Calculated properties

Within r2SCAN+rVV10, Eu2TeI2 (P-3m1) is found to have a formation energy of -1.89 eV per atom.